{"compound": "Zr6TaIn5", "space_group": "Cmmm", "method": "r²SCAN", "resistivity times mean free path along worst axis [×10⁻¹⁶ Ω m²]": 33.5}
{"compound": "ScAl2 intermetallic", "space_group": "Cmmm", "method": "r²SCAN", "resistivity times mean free path along worst axis [×10⁻¹⁶ Ω m²]": 22.2}
{"compound": "Ti3In3Al2 intermetallic", "space_group": "P-62m", "method": "r²SCAN", "resistivity times mean free path along worst axis [×10⁻¹⁶ Ω m²]": 56.5}
{"compound": "ytterbium iron germanide YbFeGe", "space_group": "C2/m", "method": "r²SCAN", "resistivity times mean free path along worst axis [×10⁻¹⁶ Ω m²]": 31.9}
{"compound": "lanthanum rhodium antimonide LaRh3Sb2", "space_group": "C2/m", "method": "r²SCAN", "resistivity times mean free path along worst axis [×10⁻¹⁶ Ω m²]": 80.7}
{"compound": "ScMg2Cu intermetallic", "space_group": "Cmcm", "method": "r²SCAN", "resistivity times mean free path along worst axis [×10⁻¹⁶ Ω m²]": 15.0}
{"compound": "Ni2Ir intermetallic", "space_group": "C2/m", "method": "r²SCAN", "resistivity times mean free path along worst axis [×10⁻¹⁶ Ω m²]": 10.4, "spin polarisation of current [%]": 23}
{"compound": "bismuth nickel telluride BiNiTe", "space_group": "P3m1", "method": "r²SCAN+rVV10", "resistivity times mean free path along worst axis [×10⁻¹⁶ Ω m²]": 26.0}
{"compound": "MgPd2Ag", "space_group": "P4/mmm", "method": "r²SCAN", "resistivity times mean free path along worst axis [×10⁻¹⁶ Ω m²]": 13.8}
{"compound": "La4Ni3Ga intermetallic", "space_group": "Pmm2", "method": "r²SCAN", "resistivity times mean free path along worst axis [×10⁻¹⁶ Ω m²]": 35.2}
{"compound": "Hf2Zr3P2Te4", "space_group": "R-3m", "method": "r²SCAN+rVV10", "resistivity times mean free path along worst axis [×10⁻¹⁶ Ω m²]": 216}
{"compound": "magnesium scandium sulfide MgSc5S6", "space_group": "C2/m", "method": "r²SCAN", "resistivity times mean free path along worst axis [×10⁻¹⁶ Ω m²]": 28.6}